First-principles data

compound & case & method & remark & log10(uptake rate on H-terminated Si / uptake rate on SiO$_{2}$) at 400 °C & log10(uptake rate on H-terminated Si / uptake rate on SiO$_{2}$) at 500 °C & log10(uptake rate on H-terminated Si / uptake rate on SiO$_{2}$) at 600 °C \\
\hline
Si(100)-(2×1) surface with two H per dimer (one on each atom) versus an amorphous SiO$_{2}$ surface with 4.1 OH sites per nm² & initial uptake of SiH4 with no inhibitor, 10 Pa precursor partial pressure & transition-state theory on r²SCAN+rVV10 (no better than guessing on published processes) & this method missed its lab check on sticking probabilities; first steps on ideal surfaces, not a film's selectivity; one patch of a glass that a learned potential made; the slab has a lower form; this approach missed its lab check on selectivity & -6.7 & -5.6 & -4.8 \\